optB88-vdW//rev-vdW-DF2 gives the surface step CH3NC(CH3)NCH* + O* → CH3NC(CH3)NC* + OH* on the (0001) face of ruthenium (remark: the same calculation in rev-vdW-DF2 missed its lab check) an activation energy E_a (reference: reactants adsorbed separately) of 1.81 eV.
r²SCAN+rVV10//rev-vdW-DF2 gives the surface step CHCHO* + O* → CHCO* + OH* on the (111) face of molybdenum (remark: the same calculation in rev-vdW-DF2 missed its lab check) an activation energy E_a (reference: reactants adsorbed separately) of 1.42 eV.